Computed values

formula & space group & case & theory & remark & bulk modulus K [GPa] \\
\hline
rhombohedral HfTi4C5 & R-3m & - & PET-OMat-S (machine-learned potential) & - & 241 \\
Sr3Ca3Si10 & C2 & - & PET-OMat-S (machine-learned potential) & - & 44 \\
monoclinic CdZn4Se3Te2 & Cm & - & Stillinger-Weber (force field) & - & 68 \\
monoclinic InAlS2 & Cm & lattice parameters set to InAlSe2 values & r²SCAN & - & 8 \\
cubic NbRuCoAl & F-43m & - & PBEsol & - & 225 \\
monoclinic Ti6AlGa2N3 & C2/m & - & PET-MAD-S 1.6 (machine-learned potential) & - & 142 \\
rhombohedral Sr2AsBr & R-3m & - & PBEsol & - & 30 \\
In5Ga2N7 & R3m & - & r²SCAN & - & 150 \\
tetragonal FeNi6Cu & P4/mmm & - & PBEsol & - & 220 \\
hexagonal Sr2PdGa3 & P-6m2 & - & PET-MAD-S 1.6 (machine-learned potential) & - & 52 \\
tetragonal Ti2FeAuCo2Al2 & P-4m2 & - & PBEsol & not the ground state & 185 \\
cubic MnAuCoGe & F-43m & lattice parameters set to MnRhCoGe values & HSE06 & - & 238 \\
monoclinic FePd2PtNi4 & P2/m & - & EAM (force field) & - & 176 \\
tetragonal BaMgAsH & P4/nmm & - & PBEsol+D3 & - & 40 \\
monoclinic WMoCr2C2 & Pm & - & HSE06 & - & 327 \\
Au2PdIn & I4/mmm & - & SevenNet-l3i5 (machine-learned potential) & - & 123 \\
Ti2Pd2Co2ZnAl & P-4m2 & - & r²SCAN & - & 183 \\
tetragonal MgNiGa & I4mm & - & PET-OMat-S (machine-learned potential) & - & 80 \\
UCd2P2O10 & C2/m & - & PBEsol & - & 73 \\
monoclinic C5H8Cl8Ta2O5 & P21/c & - & PET-OMat-S+D3(BJ) (machine-learned potential) & - & 10 \\
tetragonal AgNi2AlTe4 & I-42m & - & MACE-MPA-0 (machine-learned potential) & - & 56 \\
rhombohedral Mo3Co2Cu3 & R32 & lattice parameters set to Mo3Rh2Cu3 values & MACE-MPA-0 (machine-learned potential) & - & 128 \\
monoclinic Zn2CrO4 & C2/c & - & MACE-MPA-0 (machine-learned potential) & - & 52 \\
MnAgGa2Te4 & I-42m & - & PET-OMat-S (machine-learned potential) & - & 35 \\
Ca3Cu2O5 & Immm & - & SevenNet-l3i5 (machine-learned potential) & - & 110 \\
hexagonal Hf3Ti3GeSi2 & P-62m & - & PET-OMat-S (machine-learned potential) & - & 136 \\
orthorhombic Au6CdSb & Pmm2 & - & PBEsol & - & 136 \\
cubic Rh7Li & Fm-3m & - & PET-OMat-S (machine-learned potential) & - & 211 \\
NbAuMg & P63/mmc & - & PET-MAD-S 1.6 (machine-learned potential) & - & 114 \\
orthorhombic Zr2Ti2Zn & Cmmm & - & PBEsol & - & 106 \\
cubic B4As3P & P-43m & - & MACE-MPA-0 (machine-learned potential) & - & 174 \\
rhombohedral Zr7Rh6 & R-3m & - & MACE-MPA-0 (machine-learned potential) & - & 152 \\